Computed values

formula	symmetry	functional	reflectivity at 450 nm [%]	reflectivity at 550 nm [%]	reflectivity at 633 nm [%]	reflectivity at 650 nm [%]
orthorhombic intermetallic La3Ag2Au	Cmmm, No. 65	DFT (r2SCAN)	47	59	53	53
TaNbIrPt	Pmmm	DFT (r2SCAN)	59	57	54	54
rhombohedral As1 La8 P3 Se4	R-3m, No. 166	r²SCAN+rVV10	28	23	15	13
tetragonal intermetallic BaMg12	I4/mmm, No. 139	DFT (r2SCAN)	83	82	82	82